rigid-ion Morse (force field) predicts that NiO (R-3m) (+3% biaxial strain in the (11-20) plane) has a strain energy E_s of 18.74 meV atom⁻¹ and an avg. in-plane stress (+ = tension) of 10.42 GPa.
Stillinger-Weber (force field) predicts that 15R-zinc sulfide (R3m, no. 160) (+1% uniaxial strain along [1-100], other dimensions held) has a strain energy E_s of 0.630 meV atom⁻¹ and a uniaxial stress (+ tensile, − compressive) of 0.993 GPa.
MACE-MPA-0+D3(BJ) (machine-learned potential) predicts that SnSb2O6 (R3) (+1.5% uniaxial strain along [11-20], other dimensions held) has a strain energy E_s of 0.659 meV atom⁻¹ and a uniaxial stress (+ tensile, − compressive) of 0.935 GPa.
PBE gives NaSe2Yb (R-3m, no. 166) (-1% uniaxial strain along [1-100]) (remark: 4f levels left out) a strain energy E_s of 0.670 meV atom⁻¹ and a uniaxial stress (+ tensile, − compressive) of -0.796 GPa.
PBEsol predicts that a nanosheet of magnesium alanate (+0.5% biaxial strain in its plane) has a strain energy E_s of -0.002 meV atom⁻¹ and an avg. in-plane σ_2D (tension > 0) of 0.131 N/m.
MACE-MPA-0 (machine-learned potential) predicts that Li2NbO6Sb (R-3, no. 148) (-0.75% uniaxial strain along [0001]) has a strain energy E_s of 0.346 meV atom⁻¹ and a uniaxial stress (+ tensile, − compressive) of -1.366 GPa.
PBE predicts that a nanosheet of ordered GaTe0.5Se0.5 (+1% uniaxial strain along a shortest lattice vector) has a strain energy E_s of 0.534 meV atom⁻¹ and an in-plane uniaxial stress (+ tensile, − compressive) of 0.574 N/m.
PBE gives chalcopyrite zinc germanium arsenide (I-42d, no. 122) (-1% uniaxial strain along [001]) a strain energy E_s of 0.506 meV atom⁻¹ and a uniaxial stress (+ tensile, − compressive) of -0.660 GPa.
PET-OMat-S (machine-learned potential) predicts that ordered In0.5Ga0.5N (Cm, no. 8) (+1.5% uniaxial strain along [001]) has a strain energy E_s of 2.213 meV atom⁻¹ and a uniaxial stress (+ tensile, − compressive) of 3.483 GPa.
r2SCAN predicts that AgBiSr (P63/mmc, no. 194) (+3.38% shear strain between [11-20] and [0001]) has a strain energy E_s of 2.278 meV atom⁻¹ and a τ of 0.710 GPa.
PBE predicts that WGeSiO6 (P2) (+2% biaxial strain in the (001) plane, other dimensions held) has a strain energy E_s of 6.466 meV atom⁻¹ and an avg. in-plane stress (+ = tension) of 3.376 GPa.
PBE+D3(BJ) gives MoNbSe8W2 (Pmm2, no. 25) (-3.6% uniaxial strain along [001], other dimensions held) a strain energy E_s of 16.73 meV atom⁻¹ and a uniaxial stress (+ tensile, − compressive) of -7.557 GPa.
LDA gives ordered Ge0.9Si0.1 (R3m, no. 160) (+2.4% biaxial strain in the (0001) plane, other dimensions held) a strain energy E_s of 13.45 meV atom⁻¹ and an avg. in-plane stress (+ = tension) of 3.926 GPa.
PBE gives TaO2F (P4/mmm) (-2.4% uniaxial strain along [001]) a strain energy E_s of 10.42 meV atom⁻¹ and a uniaxial stress (+ tensile, − compressive) of -8.906 GPa.
PBE predicts that Pb4S2SeTe (R3m, no. 160) (-3% biaxial strain in the (0001) plane, other dimensions held) has a strain energy E_s of 19.34 meV atom⁻¹ and an avg. in-plane stress (+ = tension) of -3.658 GPa.
PBEsol predicts that BaO6PbZr2 (Pmm2, no. 25) (+0.8% uniaxial strain along [001]) has a strain energy E_s of 0.465 meV atom⁻¹ and a uniaxial stress (+ tensile, − compressive) of 1.306 GPa.
PBE gives InGaAlAs3 (Imm2) (+3% biaxial strain in the (100) plane) a strain energy E_s of 16.20 meV atom⁻¹ and an avg. in-plane stress (+ = tension) of 3.371 GPa.
PBEsol predicts that Cd2Hg2SSeTe2 (Pmm2, no. 25) (-2.25% biaxial strain in the (010) plane, other dimensions held) has a strain energy E_s of 11.45 meV atom⁻¹ and an avg. in-plane stress (+ = tension) of -2.691 GPa.
MEAM (force field) gives Al (Fm-3m) (-1.2% biaxial strain in the (110) plane) a strain energy E_s of 1.809 meV atom⁻¹ and an avg. in-plane stress (+ = tension) of -1.467 GPa.
PBE predicts that InLi2Pb (Fm-3m, no. 225) (+3% biaxial strain in the (001) plane) has a strain energy E_s of 3.998 meV atom⁻¹ and an avg. in-plane stress (+ = tension) of 0.912 GPa.
PET-OMAD-S (machine-learned potential) gives CuInSn2P4 (I-4) (+2.4% shear strain between [100] and [001]) a strain energy E_s of 1.801 meV atom⁻¹ and a τ of 1.034 GPa.
PBE gives ordered Ge0.75Si0.25 (P-4m2, no. 115) (+1% uniaxial strain along [001]) a strain energy E_s of 0.637 meV atom⁻¹ and a uniaxial stress (+ tensile, − compressive) of 0.976 GPa.
PET-OMat-S (machine-learned potential) gives AuCu2I3 (P3m1) (+2.4% uniaxial strain along [11-20]) a strain energy E_s of 1.521 meV atom⁻¹ and a uniaxial stress (+ tensile, − compressive) of 0.653 GPa.
PET-MAD-S 1.6 (machine-learned potential) predicts that AlIn5N6 (P3m1, no. 156) (+1.5% biaxial strain in the (0001) plane, other dimensions held) has a strain energy E_s of 6.816 meV atom⁻¹ and an avg. in-plane stress (+ = tension) of 4.816 GPa.